Formula, Symmetry, Case, Theory, D(E) averaged from about 0.4 eV below to about 0.4 eV above E_F [states/eV per atom], Spin polarisation near the Fermi level [%], Total spin magnetic moment of the cell [μ_B], Largest single-site spin moment (m_max) [μ_B]
FeNi6Ge, P4/mmm, "neutral vacant Ni site (VNi) (next to 2 Fe, 2 Ge and 8 Ni), calculated in a cell of 32 atoms", r2SCAN, 0.570, -42.94, 24.29, 3.276